{"formula": "polar orthorhombic (Pca21) HfO2 with Tm on 12.5% of the cation sites and compensating vacancies on 3.12% of the O sites", "case": "cell and ions relaxed to zero stress, single Hf28Tm4O62 SQS cell", "xc": "r²SCAN+rVV10", "⟨Z*⟩ of Tm [e]": 3.89, "⟨Z*⟩ of Hf [e]": 5.13, "⟨Z*⟩ of O [e]": -2.57}